HSE12s gives a Sc2S2Se(100) slab (Immm) (14.9 Å film) a calculated smallest direct gap of 2.094 eV.
WC predicts that a neutral S monovacancy (next to 4 Cd) in Cd7HgS2Se6 (P3m1) (32-atom cell, from the pure elements) (remark: doubtful: it includes the strain energy of another functional's geometry) has a defect formation energy of 3.2 eV.
PBEsol gives YNbN2O (Pmc21) a transverse speed of sound in a polycrystal of 3.390 km/s and an elastic Debye temperature of 483.9 K.
vdW-DF2 gives a Np2Ni2In(100) slab (P4/mbm) (7.0 Å film) (remark: not the ground state) a work function of 3.6 eV.
r²SCAN+rVV10 predicts that a β-BiFeO3(100) slab (8.3 Å film) (remark: not the ground state; doubtful: the result may have an error that comes from the set-up or the analysis) has a largest spin moment on one atom of 4.046 μB.
PBEsol predicts that SrIrCoO6 (P312) has a lowest optical phonon at the zone centre (negative if imaginary) of 112.8 cm⁻¹.
PBEsol predicts that FePtPdNi5 (Amm2) has a density of states within about 0.4 eV of the Fermi level of 1.228 states/eV per atom and a largest spin moment on one atom of 2.960 μB.
r²SCAN+rVV10 gives a 2D form of TaFeTe2 (P3m1) (1 layer) a net moment of 0.2 μB per atom.